According to HSE06 on r²SCAN+rVV10 geometries, layered hexagonal (held flat) AlN with Sr on 4.17% of the cation sites and Ge on 4.17% of the cation sites (stress-free, one quasi-random Al44Sr2Ge2N48 cell) (remark: not checked against measurements) has an energy above the wurtzite phase of 278.2 meV per formula unit.
At the HSE06 on r²SCAN+rVV10 geometries level, (Li, Ta) co-doped layered hexagonal AlN with 8.33% Li and 8.33% Ta on the cation sites, layers held flat (stress-free, Al$_{40}$Li$_4$Ta$_4$N$_{48}$ SQS supercell, one configuration) (remark: not checked against measurements) shows an energy above the wurtzite phase of 69.8 meV per formula unit.